According to optB86b-vdW, HNbSSe (P63mc) has a heat of formation of -0.86 eV per atom.

According to Boltzmann equation in r2SCAN+rVV10, lanthanum diselenide (P21/c) has an average lattice thermal conductivity at 300 K (r2SCAN+rVV10) of 2.60 W/m·K, a 300 K lattice thermal conductivity (LTC) in the lowest-κ direction from r2SCAN Boltzmann transport calculations of 2.32 W/m·K, a fraction of the phonon thermal conductivity carried by interband tunneling at 300 K (r2SCAN BTE) of 6 %, a mean relative spectral width of the phonon modes at 300 K from Boltzmann transport theory at the r²SCAN level of 1.3 % and a ratio of κL in the most conductive direction to that in the least conductive at 300 K (Boltzmann transport, r²SCAN) of 1.16.

At the r2SCAN+rVV10 level, BCl2Hf2 (R-3m) (wavelength: 633, thickness: 10) shows a CIE 1976 a,b chroma of 21, a flat-surface solar absorptance of 61 %, a light transmittance τv for a 10-nm-thick layer of 66 % and a hyperbolic bandwidth of 1.01 eV.

At the anisotropic Eliashberg theory in PBEsol level, Cu2LiP2Y (P-3m1) shows an anisotropic Eliashberg Tc of 0.0 K.

According to r2SCAN+rVV10, from the optical spectrum, BaPt (P63/mmc) has a Drude plasma energy ħω_p of 2.45 eV.

According to r2SCAN+rVV10, Cs2Sn2BrCl5 (P21/c) has a ρ_calc of 3.71 g/cm^3, a formation energy with respect to competing phases of 1 meV atom⁻¹ and a cohesive energy of 3.31 eV per atom.

According to DFT-r2SCAN, Cd2Yb (P6/mmm) has a bulk resistivity at room temperature of 22.3 μΩ cm.

At the a calculation of effective masses (r2SCAN on HSE06's structure, without spin-orbit coupling) level, Ba2CdO6W (R3) shows a ⟨mh*⟩ (r²SCAN) of 6.13 m₀, an electron density-of-states effective mass of 1.71 m₀, a lightest principal electron mass of 0.88 m₀, an electron effective mass in the heaviest direction of 11.98 m₀, a splitting between the lowest and next conduction bands at the conduction band minimum of 1.03 eV and a hole DOS mass of 17.19 m₀.